Simulation summary

non-crystalline Al2O3 with 7.2 OH nm⁻², on which O-H* + WF6 → O-WF5* + HF has taken place, reaction WF5* + H2 → WHF4* + HF, surface cell area 1.11 nm², p = 10 Pa / transition-state theory on rev-vdW-DF2//r2SCAN+rVV10 (remark: not checked against measurements; one patch of a glass that a learned potential made; the precursor's own reaction is doubtful; the slab has a lower form) / log10 of the net rate per site in s⁻¹, ignoring competing reactions (150 °C): -17.4 / log10 of the net rate per site in s⁻¹, ignoring competing reactions (250 °C): -13.7 / log10 of the net rate per site in s⁻¹, ignoring competing reactions (350 °C): -11.1 / log10 of the net rate per site in s⁻¹, ignoring competing reactions (450 °C): -9.3
2H-WS2 (P63/mmc) with P on 1.56% of the S sites (5.7×10²⁰ cm⁻³), bulk layered crystal, periodic array of neutral dopants, at the undoped r2SCAN+rVV10 lattice, no spin-orbit coupling / r2SCAN on r2SCAN+rVV10 geometries (remark: the same calculation in HSE06 missed its lab check) / optical effective mass (undoped host with as many holes in rigid bands): 0.765 m_e / unscreened plasma energy (undoped host with as many holes in rigid bands): 1.02 eV
amorphous InGaZnO4 of low density (5.24 g/cm³), Zn atom (bonded to 5 O; 2.51 Å from the defect) at interstitial H (charge -1; as a hydroxyl; nearest metals Zn at 2.5 Å, Ga at 2.5 Å, In at 2.6 Å, In at 2.7 Å and Zn at 3.0 Å) / LAK on r2SCAN geometries (remark: such values missed their lab check; a learned potential made the glass; metals trap two of the electrons, and in HSE06 such forms are almost never as stable as charge +1; includes a lasting rearrangement of the glass) / quadrupole coupling C_Q of ⁶⁷Zn: 22.0 MHz
the gas-phase dissociation LaHCl2 → LaCl2 + H / PBE0-D3(BJ)//ωB97X-D3(BJ) (remark: not checked against measurements) / bond dissociation energy at 0 K: 2.77 eV